Computed values

compound, case, functional, remark, mass-weighted lattice relaxation ΔQ between the +1 and 0 charge states [amu^½ Å], maximum displacement of any atom between the q = +1 and q = 0 geometries [Å]
monoclinic hafnium oxide, "oxygen monovacancy paired with substitutional strontium on the hafnium site, O site, CN = 3 (Hf), d_avg = 2.08 Å, M = 1 μB (q = +1), 0 μB (q = 0)", DD-r2SCAN, one charge is never the lowest (negative U), 3.08, 0.22